Relaxed structures from a DFT study of SiH3(NMe2) adsorbed on fluorinated monoclinic ZrO2(001), with 7.5 bridging F per nm²

They can include metastable forms and reference structures, such as a clean host or a free molecule. Learned potentials proposed many of the starting structures, and made any amorphous part.

A slab (C2F16H9NO56SiZr32), relaxed in r2SCAN+rVV10 with the first 28 atoms held:
117
Lattice="10.2553 0 0 0 10.4642 0 0 0 31" pbc="T T F"
F 4.083 1.177 5
F 9.21 1.177 5.001
F 4.082 6.41 5.001
F 9.21 6.41 5
O 4.286 3.775 5.25
O 9.414 3.775 5.249
O 4.287 9.007 5.25
O 9.413 9.007 5.25
F 1.43 0.992 5.605
F 6.557 0.99 5.606
F 1.429 6.222 5.605
F 6.558 6.223 5.606
Zr 3.063 4.962 6.159
Zr 8.192 4.962 6.159
Zr 3.063 10.194 6.159
Zr 8.191 10.194 6.16
Zr 0.015 2.413 6.381
Zr 5.142 2.413 6.381
Zr 0.015 7.645 6.381
Zr 5.143 7.645 6.382
O 1.687 3.578 6.772
O 6.816 3.578 6.772
O 1.687 8.81 6.772
O 6.815 8.811 6.773
O 3.662 1.249 7.48
O 8.789 1.249 7.48
O 3.662 6.481 7.479
O 8.79 6.48 7.48
O 4.071 3.92 7.793
O 9.2 3.918 7.795
O 4.075 9.151 7.794
O 9.196 9.152 7.803
O 0.888 1.601 8.283
O 6.021 1.6 8.28
O 0.893 6.831 8.279
O 6.018 6.835 8.277
Zr 2.494 2.798 8.699
Zr 7.623 2.801 8.703
Zr 2.495 8.033 8.7
Zr 7.614 8.038 8.71
Zr 4.779 0.223 9.137
Zr 9.89 0.23 9.138
Zr 4.763 5.461 9.129
Zr 9.891 5.461 9.131
O 1.281 4.238 9.496
O 6.415 4.246 9.489
O 1.291 9.484 9.484
O 6.425 9.48 9.509
O 3.201 1.332 10.086
O 8.323 1.332 10.095
O 3.195 6.564 10.085
O 8.324 6.569 10.087
O 3.646 3.885 10.381
O 8.78 3.875 10.388
O 3.66 9.112 10.381
O 8.785 9.123 10.413
O 0.427 0.961 11.002
O 5.562 0.966 10.997
O 0.424 6.194 10.987
O 5.566 6.209 10.976
Zr 2.077 4.982 11.338
Zr 7.219 4.992 11.332
Zr 2.088 10.216 11.333
Zr 7.237 10.238 11.384
Zr 4.343 2.418 11.76
Zr 9.468 2.409 11.788
Zr 4.367 7.655 11.763
Zr 9.482 7.661 11.779
O 0.877 8.795 12.148
O 0.837 3.594 12.196
O 5.953 3.618 12.167
O 5.992 8.828 12.186
O 2.746 1.299 12.688
O 7.895 1.325 12.709
O 2.782 6.527 12.682
O 7.894 6.544 12.69
O 3.194 3.969 12.981
O 8.32 3.987 12.974
O 3.216 9.204 12.971
O 8.35 9.232 13.052
O 5.106 1.685 13.692
O 0.029 6.875 13.703
O 5.144 6.895 13.716
O 10.242 1.682 13.776
Zr 1.731 7.998 14.05
Zr 1.703 2.789 14.079
Zr 6.808 2.805 14.052
Zr 6.843 8.026 14.078
Zr 3.779 0.263 14.308
Zr 3.783 5.487 14.317
Zr 8.909 5.496 14.313
Zr 8.913 0.29 14.5
F 0.34 9.423 14.745
F 0.32 4.267 14.845
F 5.442 9.497 14.822
F 5.439 4.261 14.85
O 2.545 1.423 15.247
O 7.504 1.424 15.236
O 2.553 6.653 15.243
O 7.686 6.663 15.245
F 2.784 4.009 15.467
F 7.92 4.01 15.457
F 2.805 9.237 15.454
F 7.858 9.22 15.528
H 0.514 2.233 16.644
H 1.36 0.066 16.809
H 9.026 2.583 16.778
N 9.552 0.527 16.911
C 9.84 1.966 17.15
H 0.321 9.155 17.222
C 0.484 10.22 17.372
H 6.89 0.564 17.557
Si 8.191 0.019 17.978
H 8.19 9.012 18.079
H 9.993 2.162 18.217
H 0.666 10.405 18.439
H 8.549 0.583 19.308

A slab (C2F16H9NO56SiZr32), relaxed in r2SCAN+rVV10 with the first 28 atoms held:
117
Lattice="10.2553 0 0 0 10.4642 0 0 0 31" pbc="T T F"
F 4.083 1.177 5
F 9.21 1.177 5.001
F 4.082 6.41 5.001
F 9.21 6.41 5
O 4.286 3.775 5.25
O 9.414 3.775 5.249
O 4.287 9.007 5.25
O 9.413 9.007 5.25
F 1.43 0.992 5.605
F 6.557 0.99 5.606
F 1.429 6.222 5.605
F 6.558 6.223 5.606
Zr 3.063 4.962 6.159
Zr 8.192 4.962 6.159
Zr 3.063 10.194 6.159
Zr 8.191 10.194 6.16
Zr 0.015 2.413 6.381
Zr 5.142 2.413 6.381
Zr 0.015 7.645 6.381
Zr 5.143 7.645 6.382
O 1.687 3.578 6.772
O 6.816 3.578 6.772
O 1.687 8.81 6.772
O 6.815 8.811 6.773
O 3.662 1.249 7.48
O 8.789 1.249 7.48
O 3.662 6.481 7.479
O 8.79 6.48 7.48
O 4.075 3.918 7.787
O 9.198 3.917 7.791
O 9.198 9.15 7.803
O 4.072 9.152 7.801
O 0.893 1.599 8.278
O 6.019 1.595 8.286
O 0.89 6.836 8.271
O 6.023 6.83 8.275
Zr 2.499 2.795 8.697
Zr 7.619 2.802 8.698
Zr 2.488 8.036 8.705
Zr 7.616 8.04 8.711
Zr 4.776 0.221 9.148
Zr 9.906 0.224 9.139
Zr 4.766 5.46 9.123
Zr 9.884 5.465 9.126
O 1.285 4.247 9.472
O 6.401 4.232 9.5
O 1.302 9.486 9.498
O 6.416 9.47 9.52
O 3.2 1.326 10.099
O 8.321 1.331 10.096
O 3.197 6.56 10.072
O 8.317 6.57 10.091
O 3.651 3.868 10.364
O 8.761 3.888 10.374
O 3.661 9.115 10.403
O 8.787 9.122 10.407
O 0.435 0.963 10.989
O 5.558 0.956 11.018
O 0.436 6.214 10.956
O 5.559 6.206 10.98
Zr 2.096 5.01 11.291
Zr 7.197 4.981 11.345
Zr 2.105 10.227 11.373
Zr 7.239 10.224 11.391
Zr 9.423 2.393 11.748
Zr 4.339 2.406 11.777
Zr 4.384 7.673 11.781
Zr 9.478 7.652 11.774
O 0.804 3.625 12.141
O 5.935 3.606 12.207
O 0.892 8.785 12.153
O 6.01 8.827 12.212
O 2.753 1.33 12.726
O 7.855 1.309 12.719
O 2.805 6.537 12.658
O 7.889 6.533 12.692
O 3.173 3.991 12.919
O 8.304 3.964 12.972
O 3.248 9.223 13.018
O 8.379 9.221 13.042
O 10.204 1.697 13.625
O 0.031 6.816 13.661
O 5.162 6.885 13.727
O 5.081 1.666 13.79
Zr 1.623 2.841 13.926
Zr 1.726 7.936 14.019
Zr 6.831 2.76 14.094
Zr 6.879 8.032 14.101
Zr 3.814 5.459 14.288
Zr 8.893 5.477 14.311
Zr 3.813 0.227 14.468
Zr 8.986 0.29 14.494
F 0.308 4.245 14.817
F 0.302 9.308 14.763
F 5.44 4.232 14.878
F 5.447 9.434 14.863
O 2.13 1.252 15.147
O 2.536 6.539 15.21
O 7.623 1.417 15.283
O 7.703 6.665 15.257
F 2.795 3.854 15.366
F 2.718 9.098 15.428
F 7.913 4.001 15.459
F 7.901 9.251 15.528
H 0.138 0.884 16.231
H 4.144 2.604 16.498
N 3.731 0.541 16.78
Si 1.774 0.818 16.759
H 5.545 1.623 17.003
C 4.467 1.774 17.124
H 3.702 8.998 17.438
H 1.478 9.995 17.423
H 1.678 2.004 17.643
H 5.287 9.796 17.55
C 4.208 9.933 17.665
H 4.283 2.056 18.167
H 4.008 10.19 18.712

A slab (C2F16H9NO56SiZr32), relaxed in r2SCAN+rVV10 with the first 28 atoms held:
117
Lattice="10.2553 0 0 0 10.4642 0 0 0 31" pbc="T T F"
F 4.083 1.177 5
F 9.21 1.177 5.001
F 4.082 6.41 5.001
F 9.21 6.41 5
O 4.286 3.775 5.25
O 9.414 3.775 5.249
O 4.287 9.007 5.25
O 9.413 9.007 5.25
F 1.43 0.992 5.605
F 6.557 0.99 5.606
F 1.429 6.222 5.605
F 6.558 6.223 5.606
Zr 3.063 4.962 6.159
Zr 8.192 4.962 6.159
Zr 3.063 10.194 6.159
Zr 8.191 10.194 6.16
Zr 0.015 2.413 6.381
Zr 5.142 2.413 6.381
Zr 0.015 7.645 6.381
Zr 5.143 7.645 6.382
O 1.687 3.578 6.772
O 6.816 3.578 6.772
O 1.687 8.81 6.772
O 6.815 8.811 6.773
O 3.662 1.249 7.48
O 8.789 1.249 7.48
O 3.662 6.481 7.479
O 8.79 6.48 7.48
O 4.069 3.918 7.791
O 9.203 3.918 7.787
O 4.07 9.15 7.802
O 9.201 9.152 7.802
O 0.892 1.595 8.285
O 6.02 1.599 8.279
O 0.896 6.829 8.274
O 6.018 6.836 8.272
Zr 2.491 2.801 8.698
Zr 7.627 2.795 8.696
Zr 2.488 8.04 8.711
Zr 7.616 8.037 8.705
Zr 4.779 0.224 9.139
Zr 9.903 0.221 9.148
Zr 4.756 5.466 9.126
Zr 9.893 5.46 9.123
O 1.273 4.232 9.5
O 6.413 4.247 9.471
O 1.289 9.47 9.52
O 6.43 9.486 9.498
O 3.193 1.331 10.096
O 8.327 1.326 10.099
O 3.189 6.571 10.091
O 8.325 6.561 10.072
O 3.633 3.888 10.374
O 8.779 3.868 10.364
O 3.66 9.122 10.407
O 8.789 9.115 10.403
O 0.43 0.957 11.017
O 5.562 0.963 10.99
O 0.431 6.206 10.98
O 5.563 6.213 10.956
Zr 2.07 4.981 11.345
Zr 7.223 5.01 11.29
Zr 2.111 10.224 11.391
Zr 7.233 10.227 11.373
Zr 4.295 2.393 11.748
Zr 9.466 2.406 11.777
Zr 4.35 7.652 11.774
Zr 9.512 7.674 11.781
O 5.931 3.625 12.141
O 0.807 3.607 12.207
O 0.883 8.827 12.211
O 6.02 8.785 12.152
O 2.726 1.31 12.719
O 7.88 1.33 12.726
O 2.761 6.533 12.691
O 7.933 6.537 12.658
O 8.3 3.991 12.919
O 3.176 3.964 12.972
O 3.252 9.221 13.043
O 8.376 9.223 13.018
O 5.075 1.698 13.625
O 5.158 6.815 13.661
O 0.034 6.885 13.727
O 10.207 1.666 13.788
Zr 6.75 2.841 13.926
Zr 6.853 7.935 14.018
Zr 1.702 2.76 14.093
Zr 1.752 8.033 14.101
Zr 3.764 5.477 14.311
Zr 8.942 5.458 14.287
Zr 8.94 0.227 14.468
Zr 3.859 0.291 14.497
F 5.436 4.246 14.817
F 5.43 9.306 14.763
F 0.312 4.232 14.877
F 0.32 9.435 14.862
O 7.254 1.251 15.147
O 7.663 6.538 15.21
O 2.494 1.416 15.283
O 2.575 6.665 15.256
F 7.922 3.854 15.366
F 7.848 9.097 15.427
F 2.785 4 15.458
F 2.773 9.25 15.529
H 5.258 0.884 16.227
H 9.266 2.605 16.497
N 8.856 0.542 16.781
Si 6.898 0.818 16.758
H 0.414 1.625 17.004
C 9.591 1.776 17.124
H 8.826 9 17.44
H 6.601 9.993 17.419
H 6.8 2.003 17.642
H 0.155 9.799 17.555
C 9.331 9.935 17.668
H 9.406 2.058 18.167
H 9.129 10.193 18.714

A slab (C2F16H9NO56SiZr32), relaxed in r2SCAN+rVV10 with the first 28 atoms held:
117
Lattice="10.2553 0 0 0 10.4642 0 0 0 31" pbc="T T F"
F 4.083 1.177 5
F 9.21 1.177 5.001
F 4.082 6.41 5.001
F 9.21 6.41 5
O 4.286 3.775 5.25
O 9.414 3.775 5.249
O 4.287 9.007 5.25
O 9.413 9.007 5.25
F 1.43 0.992 5.605
F 6.557 0.99 5.606
F 1.429 6.222 5.605
F 6.558 6.223 5.606
Zr 3.063 4.962 6.159
Zr 8.192 4.962 6.159
Zr 3.063 10.194 6.159
Zr 8.191 10.194 6.16
Zr 0.015 2.413 6.381
Zr 5.142 2.413 6.381
Zr 0.015 7.645 6.381
Zr 5.143 7.645 6.382
O 1.687 3.578 6.772
O 6.816 3.578 6.772
O 1.687 8.81 6.772
O 6.815 8.811 6.773
O 3.662 1.249 7.48
O 8.789 1.249 7.48
O 3.662 6.481 7.479
O 8.79 6.48 7.48
O 4.071 3.917 7.792
O 9.2 3.919 7.794
O 4.068 9.153 7.799
O 9.203 9.151 7.795
O 0.896 1.595 8.278
O 6.016 1.601 8.281
O 0.892 6.831 8.275
O 6.022 6.831 8.275
Zr 2.495 2.8 8.704
Zr 7.62 2.798 8.698
Zr 2.487 8.038 8.706
Zr 7.623 8.033 8.702
Zr 4.763 0.229 9.139
Zr 9.904 0.225 9.139
Zr 4.768 5.46 9.128
Zr 9.889 5.462 9.13
O 1.282 4.238 9.493
O 6.412 4.239 9.491
O 1.292 9.476 9.514
O 6.417 9.482 9.483
O 3.19 1.334 10.113
O 8.329 1.333 10.087
O 3.194 6.566 10.084
O 8.325 6.564 10.085
O 3.653 3.878 10.379
O 8.774 3.882 10.386
O 3.654 9.122 10.396
O 8.785 9.113 10.383
O 0.438 0.975 10.996
O 5.556 0.964 10.992
O 0.442 6.212 10.973
O 5.556 6.195 10.976
Zr 2.098 5 11.322
Zr 7.202 4.981 11.341
Zr 7.215 10.212 11.337
Zr 2.104 10.229 11.38
Zr 4.343 2.41 11.79
Zr 9.456 2.411 11.761
Zr 4.352 7.66 11.773
Zr 9.492 7.653 11.769
O 0.815 3.629 12.184
O 5.954 3.602 12.188
O 0.853 8.839 12.19
O 5.994 8.806 12.153
O 7.883 1.292 12.688
O 2.768 6.531 12.685
O 7.908 6.523 12.682
O 2.735 1.322 12.769
O 3.19 3.979 12.956
O 8.313 3.958 12.988
O 3.234 9.189 13.006
O 8.339 9.198 12.975
O 0.001 1.669 13.699
O 5.138 1.66 13.708
O 0.018 6.89 13.713
O 5.165 6.862 13.691
Zr 1.657 2.839 14.007
Zr 6.826 2.792 14.102
Zr 1.717 8.035 14.081
Zr 6.858 8.002 14.062
Zr 8.899 0.259 14.323
Zr 3.785 5.505 14.312
Zr 8.902 5.494 14.319
Zr 3.853 0.262 14.436
F 0.283 4.245 14.832
F 5.409 4.228 14.848
F 5.461 9.402 14.766
F 0.292 9.485 14.824
O 7.688 1.446 15.245
O 2.577 6.684 15.241
O 7.684 6.666 15.246
O 2.434 1.484 15.364
F 2.714 4.031 15.397
F 7.888 4.039 15.472
F 2.699 9.277 15.47
F 7.903 9.257 15.454
H 4.354 0.667 16.227
Si 2.873 1.634 17.05
H 6.176 2.96 17.276
H 1.673 2.441 17.442
H 4.472 4.722 17.443
H 5.709 1.272 17.544
N 4.119 2.65 17.645
H 2.691 0.312 17.686
C 5.511 2.298 17.848
H 2.815 4.279 17.91
C 3.863 4.022 18.039
H 5.783 2.407 18.904
H 4.137 4.182 19.089
